Calculated properties

At the r2SCAN+rVV10 level, the band of the symmetric Si-O stretch of O bonded to two Si (mixed with the skeletal bend at Si bonded to C, Cl and two O; the higher in wavenumber of 2 such; 3 modes per cell) at the reacting site after the step O-H* + O-Si(nPr)Cl2* → (O)2Si(nPr)Cl* + HCl (earlier: Si(nPr)Cl3 binds at O-H and loses Cl as HCl) on amorphous SiO2 with 4.1 OH per nm² (1.5 nm² cell) (remark: one small patch, and a learned potential made the glass; the product may have lower forms) shows an average length of the bonds undergoing the stretching vibration of 1.639 Å and a Cartesian interatomic force constant along the bond of 23.4 eV/Å².